Computed values

Crystal & Space group & Case & Functional & Remark & Result \\
\hline
amorphous phase of GeO$_2$ & - & reaction Ge-O + HCl → Ge-Cl + H-O of one molecule with one Ge-O bond, single 1.75 Å bond picked for low TS energy, attacked Ge 4-fold coordinated by O, leaving O 2-fold coordinated by Ge, bond angle at that O 119° & r²SCAN+rVV10 & barely checked against measurements; a learned potential made the glass; other bonds change too; probably about 0.2 eV too low, to judge by coupled cluster on molecules; the highest of 3 saddles; a higher saddle may lie on the way & energy of the transition state with respect to the separated reactants (free molecule and glass) -0.07 eV; energy barrier relative to the most stable pre-reaction complex at the bond 0.41 eV \\
HfZrO$_4$ & Pc, no. 7 & complex formed by a substitutional gallium impurity at the hafnium site and a substitutional carbon impurity at the oxygen site, +3 charge state, polar o-phase, Hf and Zr ordered on alternate (001) planes, O site with O–Zr = 2.04–2.16 Å (×2) and O–Hf = 2.13 Å (×1) & DFT-r2SCAN & - & q$_{Bader}$(O) for one atom 1.8 Å from the defect center -1.28 e; q$_{Bader}$(O) for one atom 2.0 Å from the defect center -1.28 e; q$_{Bader}$(O) for one atom 2.3 Å from the defect center -1.33 e; q$_{Bader}$(O) for one atom 2.4 Å from the defect center -1.30 e; q$_{Bader}$(O) for one atom 2.5 Å from the defect center (lower of 2 distinct values at this distance) -1.38 e; Bader charge of one O atom 2.5 Å from the defect center (higher value of the 2 types at that distance) -1.26 e \\
MoO2(acac)2 adsorbed on Mo(321) precovered with 5.4 CO per nm² & - & 1.67 nm² cell, acac: acetylacetonate & rev-vdW-DF2 & - & maximum C-O bond length within the adsorbate 1.40 Å \\
a-InGaZnO (In:Ga:Zn = 1:4:1) & - & Ga atom (with a share of the trapped electrons; neighbours O at 1.86, 1.91 and 2.05 Å; nearest metal Zn at 2.39 Å; 3.89 Å from the defect) at an O vacancy holding one H (charge -1; as H on metal; the missing O was bonded to 1 In, 1 Ga and 2 Zn; nearest metals Zn at 1.9 Å, Zn at 2.0 Å, Ga at 2.2 Å, In at 2.2 Å and Ga at 3.4 Å) & r²SCAN ΔSCF & not checked against measurements; a learned potential made the glass; metals trap two of the electrons, and in HSE06 such forms are almost never as stable as charge +1; includes a lasting rearrangement of the glass; without the cell's charged background, about 0.2 eV higher per unit of positive charge & ΔE$_B$(Ga 2p) with respect to the pristine-film Ga average -0.50 eV \\
pristine Cu(111) & - & C atom (bonded to 3 H and N; one of 8 alike) of intact adsorbed Zr(NMe2)4, 0.67 nm⁻² coverage & r²SCAN+rVV10 & - & shortest C–H bond length 1.09 Å; longest C–H bond 1.10 Å; r(C-N) 1.45 Å; z coordinate relative to the highest non-hydrogen atom of the slab without adsorbate 3.2 Å \\
bare Ru(0001) & - & C atom (bonded to H, 2 C and Hf; C-C 1.40 to 1.43 Å, C-Hf 2.50 Å; one of 3 alike) of intact adsorbed Hf(MeCp)2Me(OMe), coverage 0.63 per nm² & RPBE ΔSCF on r²SCAN+rVV10 geometries & its lab check passed, but had no case like this; partly dissociated, with a bond stretched by over 18%; at best metastable, as a reacted form is lower & C 1s binding energy (referenced to the Fermi level, calibrated to one measured line) 284.45 eV \\
Ho:Hf$_{0.5}$Zr$_{0.5}$O$_2$ in the antipolar Pbca phase, 18.8 cation% Ho, with compensating V_O on 4.69% of O sites & - & zero pressure, one Hf$_{13}$Zr$_{13}$Ho$_6$O$_{61}$ SQS & DFT (LDA) & not checked against measurements; the antipolar phase is strongly distorted; a more distorted form of the stress-free antipolar phase is lower & min(a$_{pc}$, b$_{pc}$, c$_{pc}$) 5.050 Å; second-longest pseudocubic lattice parameter 5.092 Å; maximum pseudocubic lattice parameter 5.167 Å \\
gaseous MoCl(NCMe) & - & name: (acetonitrile)chloromolybdenum & B2GP-PLYP-D3(BJ)//ωB97X-D3(BJ) & not checked against measurements; a ground state's spin is unsure; the ion may have a lower form & adiabatic EA (anion rearranges during geometry optimization) 1.52 eV \\
cubic diamond (C) & - & complex formed by a substitutional germanium atom and a substitutional boron atom, charge 0, spin 1/2, about C3v symmetry, nucleus: C with 4 C at 1.53 to 1.55 Å, 2.29 Å from the atom with the most spin, mean of 3 alike & r²SCAN on HSE06 geometries & in a test radical the isotropic part was over 25% off the all-electron value & ¹³C Fermi contact term a 27.3 MHz; dipolar ¹³C hyperfine coupling constant T (A∥ = a$_{iso}$ + 2T) 5.91 MHz \\
reaction NiCp(NO)* → Ni(NO)* + (Cp)* on Ni/Si-terminated NiSi(111) precovered with 1.9 (Cp) per nm² & - & 1.54 nm² surface supercell & RPBE//rev-vdW-DF2 & the surface itself rearranges; only an estimate, as no saddle converged & forward barrier E$_a$,fwd, referenced to the adsorbed reactant 1.48 eV; E$_a$,app (from the gas-phase reactant) 0.47 eV \\
amorphous Ga-Zn mixed oxide with a molar Ga-to-Zn ratio of 1:2 & - & O atom (bonded to 2 Ga and 1 Zn; 2.32 Å from the defect) at interstitial H (charge -1; as a hydroxyl; nearest metals Ga at 2.3 Å, Zn at 2.4 Å, Ga at 2.6 Å, Ga at 2.7 Å and Zn at 2.8 Å) & DFT-r2SCAN & not checked against measurements; a learned potential made the glass; it may ionize in a larger cell; metals trap two of the electrons, and in HSE06 such forms are almost never as stable as charge +1; without the cell's charged background, about 0.2 eV higher per unit of positive charge; with the core hole its sign may differ & initial-state contribution to the O 1s binding energy shift from the average over O atoms in the defect-free film 0.09 eV; initial-state O 1s core-level shift (CLS) from the same atom's binding energy in the pristine structure 0.18 eV \\
ZnTe & F$\bar{4}$3m, no. 216 & substitutional phosphorus impurity at the tellurium site, defect charge -1, local symmetry Td & HSE06 at r²SCAN's lattice & - & average P–Zn bond length (4 bonds of the defect P, 64-site supercell, single k-point) 2.331 Å \\
CH$_4$/Cl-covered GaN(0001), 3 Cl per 4 top Ga & - & intact molecule, surface coverage 0.95 nm^-2 & r²SCAN+rVV10 & the slab has an unscreened polarization field & E$_{def}$(surface) 0.00 eV; adsorbate deformation energy 0.00 eV; adsorbate-surface interaction energy relative to the deformed fragments -0.12 eV; E$_{ads}$,nl (nonlocal dispersion part of the adsorption energy) -0.08 eV; ΔE$_{ZPE}$ on adsorption 0.02 eV; highest harmonic wavenumber of the adsorbate 3146 cm^-1 \\
amorphous In-Ga oxide (In:Ga = 1:2) & - & O atom (of a hydroxyl; neighbours Ga at 1.88 Å (which has 4 O), In at 2.21 Å (5 O); H at 0.975 Å; 0.97 Å from the defect) at interstitial H (charge -1; as a hydroxyl; nearest metals Ga at 2.4 Å, Ga at 2.5 Å, Ga at 2.8 Å, In at 2.9 Å and In at 3.2 Å) & HSE06 ΔSCF on r²SCAN geometries & a learned potential made the glass; metals trap two of the electrons, and in HSE06 such forms are almost never as stable as charge +1; includes a lasting rearrangement of the glass; without the cell's charged background, about 0.2 eV higher per unit of positive charge & ΔE$_B$(O 1s) with respect to the pristine-film O average 1.18 eV \\
a-SiOₓ (x = 1.75, Si$_{40}$O$_{70}$ model) & - & reaction Si-O + HBr → Si-Br + H-O of one molecule with one Si-O bond, single site selected for low E$_{TS}$, d(Si–O) = 1.63 Å, θ(Si–O–Si) = 129°, attacked Si bonded to 3 O + 1 Si, leaving O to 2 Si & r²SCAN+rVV10 & not checked against measurements; the glass is a bond-switching model & energy of the unreacted molecule adjacent to the bond vs. the isolated molecule and guest-free glass -0.43 eV \\
CuAl$_2$ & I4/mcm, no. 140 & substitutional cadmium impurity at the aluminum site, element-rich limits at μ$_i$ = μ$_i$(pure element) or where a vacancy formation energy reaches zero, other compounds neglected & PBEsol on r²SCAN geometries & not checked against measurements & dissolution energy of Cd from bulk Cd (Cu-rich) 0.42 eV; dissolution energy of Cd from bulk Cd (Al-rich) 0.69 eV \\